| compound | space group | case | method | workfunction [eV] |
|---|---|---|---|---|
| (0001)-oriented Ta₃Au₂C₂ surface | R-3m | - | DFT-r2SCAN | 4.36 |
| (010)-oriented K₃Cu₂Au₁₂ surface | Cmmm | - | DFT-r2SCAN | 2.27 |
| Ag3Zn | P63/mmc | (0001) surface | DFT-r2SCAN | 4.57 |
| HfCu2 | I4/mmm | (112) surface | DFT-r2SCAN | 3.48 |
| (111)-oriented Mo₂NiRu surface | I4/mmm | spin-restricted | DFT-r2SCAN | 4.53 |
| Heusler TiMnCo2 | Fm-3m | (110) surface | DFT-r2SCAN | 4.68 |
| (0001)-oriented Ra₃Pd₂ surface | P6₃/mmc | - | DFT-r2SCAN | 2.17 |
| (001)-oriented LiCr₄N₅ surface | I4/m | - | DFT-r2SCAN | 4.17 |
| (001)-oriented La₆(NH₂)₂As₅ surface | C2/m | - | r2SCAN+D4 | 2.13 |
| LiScAg2 | Fm-3m | (110) surface | DFT-r2SCAN | 3.45 |
| purple plague (AuAl₂) | Fm-3m | (331) facet | DFT-PBEsol | 4.47 |
| Hf2OsSi2 | C2/m | (20-1) surface | DFT-r2SCAN | 3.78 |
| (12-2)-oriented Ti₁₄Nb₅O₄N₁₇ surface | P-1 | - | DFT-r2SCAN | 2.87 |
| (021)-oriented ZrGeSi surface | Cmcm | - | DFT-PBEsol | 4.67 |
| (114)-oriented ZrTiSi surface | I4/mmm | - | DFT-PBEsol | 3.93 |
| (0001)-oriented MnIrGa surface | P6₃/mmc | - | DFT-r2SCAN | 3.93 |
| Cu4GaTi3Ru4O24 | Immm | (010) surface | DFT-r2SCAN | 7.10 |
| Sc3Ti2Ge3 | P63/mcm | (0001) surface | DFT-r2SCAN | 3.24 |
| W2Si | P42/mnm | (100) surface | DFT-r2SCAN | 4.76 |
| LiMnSe2 | P-3m1 | (10-12) surface | DFT-r2SCAN | 4.82 |
| (100)-oriented Ti₂Pd₅ surface | C2/c | - | DFT-r2SCAN | 4.22 |
| (10-10)-oriented Ta₄AlC₃ MAX phase surface | - | - | DFT-r2SCAN | 3.79 |
| (201)-oriented Ta₆NiOs surface | Pm-3 | spin-restricted | DFT-r2SCAN | 4.21 |
| L12 Pd3Sn | Pm-3m | (221) surface | DFT-r2SCAN | 4.53 |
| (10-10)-oriented Zr₄TlC₂ surface | P6₃/mmc | - | DFT-r2SCAN | 3.46 |
| (210)-oriented TaMnSb surface | F-43m | - | DFT-r2SCAN | 3.83 |
| (112)-oriented TiNiSi-type NbOsSi surface | - | - | DFT-r2SCAN | 4.68 |
| (210)-oriented NiRuP surface | F-43m | spin-restricted | DFT-r2SCAN | 4.82 |
| (10-13)-oriented BaCuGe surface | P6₃/mmc | - | DFT-r2SCAN | 2.68 |
| Ta3Be2Si | Pnma | (102) surface | DFT-r2SCAN | 4.44 |
| (113)-oriented TiRu₄Si₅ surface | P4/mmm | - | DFT-r2SCAN | 4.66 |
| (130)-oriented Zr₄AlC₂ surface | Cmcm | - | DFT-r2SCAN | 3.74 |